## AgP2 (P21/c), electrons
r²SCAN+SOC results
remark: The undoped crystal's own electrons and holes change the coefficient by 10 μV/K or more up to 10¹⁸ per cm³ at 900 K, and the second set's often at heavier doping and lower temperature too. Those values hang on the gap, and on giving electrons and holes the same relaxation time. r2SCAN usually makes a gap too narrow. HSE06 gives these bands a gap of 1.23 eV
maximum PF/τ at 300 K with a Seebeck coefficient of at least 100 μV/K in magnitude: 7.5 ×10¹⁰ W/(m K² s)

## M-type LuTaO4 (C2/c), electrons
r²SCAN+SOC results
(S²σ/τ)_max at T = 300 K: 15 ×10¹⁰ W/(m K² s)
(S²σ/τ)_max at T = 600 K: 28 ×10¹⁰ W/(m K² s)
(S²σ/τ)_max at T = 900 K: 33 ×10¹⁰ W/(m K² s)